At the r2SCAN+D4 level, CH$_{2}$SCl$_{4}$ (P$\bar{1}$) shows a net magnetization of 0.0 μB/atom.

According to DFT (r2SCAN), V3TcB4 (Pmm2) has a formation energy of -0.8 eV atom⁻¹.